Calculated properties

r2SCAN predicts that LiBC (P6₃/mmc) has a splitting of the top two valence bands of 0.00 eV.